Calculated properties

Within PBEsol ΔSCF on r2SCAN geometries, C on S's site next to W on Mo's site in 2H-MoS2 [P63/mmc] (2H polytype, at the measured lattice, charge 0, atom: W with 1 C at 2.02 Å and 5 S at 2.40 to 2.44 Å, part of the defect) (remark: such values missed their lab check, which had only other elements) is found to have a W 4f binding energy minus that of tungsten substituting for molybdenum in charge state 0 of -0.18 eV.
the N_O substitutional defect near the SiO2/Al0.25Ga0.75N interface, polar-face model (amorphous SiO2 on Al0.25Ga0.75N(000-1) (N face), interface no. 2, 1.2 Å from the interface into the SiO2, site with 2 Si nearest neighbours) was studied in TASK (remark: one site in one model; includes a wider rearrangement of the stack; not converged with the cell's size; the same calculation in HSE06 missed its lab check), where its (+2/+1) charge transition level above the VBM of Al0.25Ga0.75N equals 0.13 eV and its (+1/-1) charge transition level above the VBM of Al0.25Ga0.75N equals 1.73 eV.
Within binary-encounter-Bethe (BEB) theory on G0W0 levels//ωB97X-D3(BJ), gaseous AlOCl2 (name: dichlorooxoaluminium) (remark: not checked against measurements) is found to have a total cross section for ionization by electron impact at 200 eV of 7.82 Å², a total cross section for ionization by electron impact at 500 eV of 4.56 Å² and a total cross section for ionization by electron impact at 1000 eV of 2.75 Å².
a lone lead adatom on otherwise adsorbate-free β-Mo2N(001) was studied in RPBE (remark: the same calculation in r2SCAN+rVV10 missed its lab check on barriers), where its E_a for hopping along the fast-diffusion direction equals 0.731 eV.
Within HSE06 ΔSCF on r2SCAN+rVV10 geometries, a Si atom (in Cl3Si; bonded to 3 Cl, and to Ge of the surface) of the adsorbed product of the step Ge-H* + SiCl4 → Ge-SiCl3* + HCl on (2×1)-reconstructed Ge(100) surface with each dimer atom capped by one H (θ = 0.78 nm⁻²) (remark: its lab check passed, but had no case like this; the product may have lower forms) is found to have a Si 2p3/2 BE (vs. E_vac of the adsorbate-free surface, one-point calibration to experiment) of 107.04 eV.
CH3NCH2(a) → CH3NCH(a) + H(a) on the Si-terminated (110) face of Mo5Si3 was studied in harmonic transition-state theory on RPBE//rev-vdW-DF2 (remark: the barrier may be too low, as DFT didn't follow the whole path), where its log10 k_f(200 °C) in s⁻¹ equals 3.5, its log10 k_f(300 °C) in s⁻¹ equals 5.4, its log10 k_f(400 °C) in s⁻¹ equals 6.7, its base-10 logarithm of the per-site reverse rate constant in s⁻¹ at 300 °C and unit coverages equals 5.3 and its log10 γ at 300 °C, γ = reaction probability per gas-surface collision equals -3.4.
WSe2 [P63/mmc, no. 194] (polytype 2H, tensile axis [10-10], other σ_ij = 0) was studied in rev-vdW-DF2 (remark: the same calculation in r2SCAN+rVV10 missed its lab check), where its ideal tensile strength (first maximum of the true stress) equals 22.8 GPa.
Within r2SCAN-D4//ωB97X-D3(BJ), the reactant-side complex (gas-phase ligand exchange, TaH3I2 + AlH3 → TaH4I + AlH2I) (singlet spin state) (remark: not checked against measurements) is found to have a H(298 K) − ΣH(free reactants, 298 K) of -191.1 kJ mol⁻¹.
Within HSE06 ΔSCF on r2SCAN+rVV10 geometries, a C atom (in C2H6AlCl; bonded to 3 H and Al; one of 2 alike) of reacted AlMe2Cl (turned into C2H6AlClF (with F from the slab, on Si)) on fluorine-passivated Si(111) surface with one F per outermost Si atom (θ = 0.87 nm⁻²) (remark: not checked against measurements; an idealized termination; other products may be lower) is found to have a C 1s binding energy shift relative to C bonded to 3 H and Al in gas-phase AlMe2Cl of -0.79 eV.
Within r2SCAN, one additional F atom incorporated in an amorphous W4N matrix (single cell, highest saddle point on the lowest-barrier percolation path, W neighbors at 2.05, 2.07 and 2.50 Å, no ZPE correction) (remark: not checked against measurements; a most stable site has a host atom moved to another place, and a lower one may have been missed; an unconverged hop may be higher; for H in metallic glasses such barriers are mostly above the measured ones; a learned potential made the glass) is found to have a diffusion activation energy of 2.61 eV.
The Cr interstitial (Cr_i) in Si2CN4 [Aea2, no. 41] was studied in r2SCAN with HSE06 band edges (remark: a lower state may be missing; less sure for a partly filled d or f shell; a charge may not be stable; an unsure finite-size correction; the carriers may be the host's own; the host's gap may be too narrow), where its ε(+2/+3) − E_v equals 0.04 eV, its E_c − ε(+2/+3) equals 5.73 eV, its ε(-3/-2) − E_v equals 5.50 eV, its E_c − ε(-3/-2) equals 0.28 eV, its ε(-4/-3) − E_v equals 5.67 eV and its E_c − ε(-4/-3) equals 0.10 eV.
Within rev-vdW-DF2, an ordered monolayer of the alcohol C10H5F17O (R-OH → RO* + H*, R = 1H,1H,2H,2H-perfluorodecyl, H* on a surface anion) on bare GaN(10-10) (2.43 molecules per nm², 2 per cell) (remark: not checked against measurements) is found to have a grafting energy per molecule from the vapour onto the ungrafted surface (favourable when negative) of -3.05 eV and a reaction energy per unit area relative to the uncoated surface and gas-phase molecules (negative = favorable) of -7.4 eV/nm².
An O atom (neighbours Zn at 1.93 Å (which has 4 O), Zn at 2.01 Å (5 O), In at 2.11 Å (6 O), Zn at 2.23 Å (4 O); 3.99 Å from the defect) at interstitial H (charge -1; as H on metal; nearest metals Zn at 1.5 Å, Zn at 1.8 Å, Zn at 2.1 Å, Zn at 2.7 Å and Zn at 3.1 Å) in amorphous In-Zn oxide (In:Zn = 1:3) was studied in LAK on r2SCAN geometries (remark: such values missed their lab check; a learned potential made the glass; usually not the lowest form at this charge), where its C_Q (e²qQ/h) of ¹⁷O equals 1.95 MHz and its quadrupolar asymmetry parameter η_Q equals 0.44.
Within r2SCAN-D4/SMD//B3LYP-D4, aqueous acid attack by H3O⁺ on cluster-modeled SiGe (SiH(GeH3)2-GeH3) with hydrolytic Si-Ge bond rupture (extra explicit H2O: 3, etchant: 1 mol/L, pathway: direct, no adduct) (remark: this method missed its lab check; probably too high, as the hydronium must stay beside the bond) is found to have a complexation free energy at 25 °C (reactant complex minus separated reactants) of 35.3 kJ mol⁻¹, a Gibbs energy at 25 °C of the activated complex (formation of Si–O, rupture of Si–Ge, 2 hydrogen transfers) taking the separated reactants as zero of 165.8 kJ mol⁻¹ and a G(product complex) − G(separated reactants) at 25 °C of 4.3 kJ mol⁻¹.
Within LAK on r2SCAN geometries, an O atom (bonded to 1 In, 1 Ga and 1 Zn; 2.68 Å from the defect) at interstitial H (charge -1; as a hydroxyl; nearest metals Ga at 2.6 Å, Ga at 2.7 Å, In at 2.7 Å, In at 2.8 Å and In at 3.2 Å) in amorphous phase of In-Ga-Zn-O with 3:1:1 cation stoichiometry (remark: such values missed their lab check; a learned potential made the glass; metals trap two of the electrons, and in HSE06 such forms are almost never as stable as charge +1) is found to have a C_Q (e²qQ/h) of ¹⁷O of 4.11 MHz.
gaseous C2H5Cl (name: chloroethane) was studied in binary-encounter-Bethe (BEB) theory on G0W0 levels//ωB97X-D3(BJ) (remark: not checked against measurements), where its electron energy at the peak of the ionisation cross section equals 72 eV.